DFT results

- Ta2TiVC4 in P2/m, +3% biaxial strain in the (001) plane: PBEsol unit-cell parameter a 5.438 Å, lattice parameter b 3.164 Å, lattice parameter c 5.252 Å, calculated density 9.980 g/cm³, average nearest-neighbor distance 2.181 Å, min. C–1NN distance 2.166 Å